First-principles data

Within r²SCAN on HSE06 geometries, the C<sub>N</sub>-O<sub>N</sub> associate in h-boron nitride [No. 194] (at the measured lattice, charge +1, spin 1/2, about Cs symmetry, nucleus: N with 3 B at 1.40 to 1.48 Å, 2.53 Å from the atom with the most spin) is found to have a ¹⁴N quadrupole coupling constant e²qQ/h of -0.48 MHz and a N↑ − N↓ in the atom's Voronoi cell of 0.050 electrons.

Mn on Si's site in diamond cubic Si [Fd-3m] (charge +1, 2 unpaired electrons, no free-carrier scattering, 1e20 defects/cm³) was studied in r²SCAN + T-matrix and Boltzmann transport (remark: this method missed its lab check on dopants that give free carriers; leaves out scattering by the defect's spin or reorientation), where its avg. phonon-defect relaxation rate 1/τ<sub>def</sub> (f = 1 THz) equals 0.26 ns⁻¹, its avg. phonon-defect relaxation rate 1/τ<sub>def</sub> (f = 1.5 THz) equals 1.5 ns⁻¹, its avg. phonon-defect relaxation rate 1/τ<sub>def</sub> (f = 2 THz) equals 7.1 ns⁻¹, its avg. phonon-defect relaxation rate 1/τ<sub>def</sub> (f = 3 THz) equals 270 ns⁻¹, its avg. phonon-defect relaxation rate 1/τ<sub>def</sub> (f = 4 THz) equals 130 ns⁻¹ and its avg. phonon-defect relaxation rate 1/τ<sub>def</sub> (f = 6 THz) equals 120 ns⁻¹.

Within r²SCAN+rVV10, the reaction Sn* + F* + H2O(g) → Sn(OH)* + HF(g) at a top Sn atom (originally bonded to 6 F) on (001) surface of SnF<sub>4</sub> (1.65 nm² cell) (remark: not checked against measurements) is found to have a ligand uptake energy (negative = exothermic) of 0.01 eV.

Within r2SCAN, an O atom (bonded to 1 Ga and 3 Zn at 1.91 to 2.05 Å) in amorphous Ga-Zn-O with Ga:Zn = 1:2 (defect-free, quenched sample 7) (remark: such values missed their lab check; a learned potential made the glass) is found to have a C_Q (e²qQ/h) of ¹⁷O of -1.21 MHz and an asymmetry parameter of the nuclear quadrupole interaction of 0.78.

Within HSE06 on r²SCAN geometries, an O atom (bonded to 3 In and 1 Zn; 3.78 Å from the defect) at an O vacancy holding one H (charge -1; as H on metal; the missing O was bonded to 3 In and 1 Zn; nearest metals In at 1.8 Å, In at 2.2 Å, Zn at 2.2 Å, In at 2.3 Å and Zn at 3.7 Å) in amorphous oxide with a metal composition of In:Ga:Zn = 2:1:2 (remark: such values missed their lab check; a learned potential made the glass; it may ionize in a larger cell; metals trap two of the electrons, and in HSE06 such forms are almost never as stable as charge +1) is found to have a C_Q (e²qQ/h) of ¹⁷O of 2.12 MHz.

the reaction RuOF4* → RuOF3* + F* on Ru(0001) precovered with 11.8 H per nm² (1.02 nm² cell) was studied in harmonic transition-state theory on rev-vdW-DF2 (remark: this method missed its lab check on clean surfaces' barriers; may be too fast, as any rise to the separated fragments isn't counted), where its base-10 logarithm of the forward reaction rate constant in s⁻¹ at 200 °C equals 12.2, its base-10 logarithm of the forward reaction rate constant in s⁻¹ at 300 °C equals 12.3, its base-10 logarithm of the forward reaction rate constant in s⁻¹ at 400 °C equals 12.5 and its log10 of the reactive sticking probability at 300 °C, assuming no blocking by the layer equals 0.0.

Within harmonic transition-state theory on rev-vdW-DF2, N<sub>2</sub>H<sub>4</sub>* + Cl* → NH<sub>2</sub>NH* + HCl* on Ir(111) (7.8 Cl/nm² precoverage) (1.03 nm² cell) (remark: this method missed its lab check on clean surfaces' barriers; the barrier may be too high, as the path starts above the reactants' lowest state; the layer rearranges into a higher form than its reference, and a lower one may exist; the search may have missed a lower arrangement of the layer) is found to have a log10 of the backward rate constant in site⁻¹ s⁻¹ at 300 °C and unit coverages of 9.7.

Within r²SCAN+rVV10 with HSE06 band edges, Co<sub>i</sub> in γ-indium monoselenide (remark: a lower state may be missing; a charge may not be stable) is found to have a most positive stable charge state of 2 e.